Calculated properties

Within r²SCAN+rVV10, Mg$_3$MnB$_8$F$_{32}$ (space group C2/m) is found to have a modulus of elasticity of 50 GPa.